Simulation summary

| formula | space group | system | functional | remark | result | experiment |
|---|---|---|---|---|---|---|
| Hg3AsSe3SI | P63mc | two-dimensional (2D) nanosheet, layer number N = 1 | r2SCAN+D3(BJ) | doubtful | E_vac − E_VBM 6.0 eV | - |
| lithium tetrafluoroaluminate | - | (110)-oriented slab, around 9 angstroms thick, outermost fluorine swapped out for bromine | PBEsol | - | calculated bandgap energy 4.5 eV | - |
| 2H-TaS2 | P63/mmc | sheet, 2 layers | PBE+D3(BJ) | - | cleavage energy Ecl 0.5 J/m^2 | - |
| CoPtAl2 | P21 | - | PBEsol | - | net magnetic moment μ 0.1 μB per atom | - |
| ordered Ga0.5Al0.5P | Cm | aluminum-site nickel (NiAl) (site 1 of 2), dopant: Ni, 12.5% | PBEsol | - | lattice parameter a 12.70 Å; lattice parameter b 3.841 Å; lattice parameter c 6.647 Å; mean distance between the dopant and its 4 nearest neighbours 2.211 Å; relative change in volume per atom -1.552 % | - |
| InSbSe3 | - | neutral antimony-on-indium antisite defect (SbIn) in a sheet, supercell size: 20 atoms, reference: pure elements | LDA | doubtful: it includes the strain energy of another functional's geometry | defect formation enthalpy ΔHf 0.5 eV | - |
| wurtzite zinc sulfide (11-20) | - | 5.7 Å thick film | PBE+D3(BJ) | - | calculated bandgap energy 2.9 eV | bulk ZnS (2H, P63mc): band gap 3.91 eV (2 K, gap at Gamma) |
| germanium nitride | I-43d | neutral germanium vacancy (VGe), 28-atom supercell | PBE0@PBE | - | calculated highest occupied to lowest unoccupied eigenvalue gap 1.887 eV; net spin magnetisation per cell 4 μB; highest spin moment of any atom 0.259 μB | - |
| zinc indium sulfide | - | zinc-site bismuth (BiZn) in a sheet, biaxially strained in plane by +1.2%, doped at 1 in 4 | PBE+rVV10L | doubtful | net spin magnetisation per cell 0.000 μB; highest spin moment of any atom 0.000 μB | - |
| Au | Fm-3m | (111) surface, 14.2 Å film | PBEsol+D3(BJ) | - | density of states N(E) averaged over approximately EF ± 0.2 eV 0.289 states/eV per atom | - |
| ordered Mg0.5Cd0.5Se0.5S0.5 | Cm | - | PET-OMAD-S (machine-learned potential) | - | G_VRH 15.10 GPa; E_Hill 41.32 GPa; highest Gamma-point phonon wavenumber of the calculated cell 317.8 cm-1; excess enthalpy over a mechanical mixture of P3m1 MgCdS2 and P3m1 MgCdSe2 5.975 meV/atom; Poisson's ratio (Hill) 0.368; polycrystalline longitudinal elastic wave velocity vl 4.223 km/s | - |
| corderoite (Hg3S2Cl2) | I213 | Se substituting for S, 1 in 8 | PBEsol | doubtful: it includes the strain energy of another functional's geometry | energy of substitution 0.0 eV | - |
| FeTeS | Pmn21 | - | LDA | - | calculated bandgap energy 0.3 eV | - |
| ScIn2AlO6 | P-6m2 | - | r2SCAN | - | calculated width of the largest electronic gap close to EF 2.860 eV; calculated highest occupied to lowest unoccupied eigenvalue gap 2.860 eV | - |
| YAlN2 | P4/mmm | - | PET-OMat-S+D3(BJ) (machine-learned potential) | - | volume per atom 12 Å³/atom | - |
| SrAuSi3 | I4mm | neutral N interstitial, under +0.75% of biaxial strain in the (001) plane (on the ordered crystal's own axes), 25-atom cell | PBE+D3 | - | density of states N(E) averaged over approximately EF ± 0.4 eV 0.270 states/eV per atom | - |